## (1 0 0)-oriented MoSrO4 surface (Cmcm, No. 63), 11.4-Å-thick slab
DFT-PBEsol results
surface energy γ: 0.24 J/m²

## (10-10)-oriented Al3PdCa2 surface (P63/mmc, No. 194), 9.7-Å-thick slab
hybrid DFT (HSE06) results
remark: doubtful: it includes the strain energy of another functional's geometry
surface energy γ: 0.87 J/m²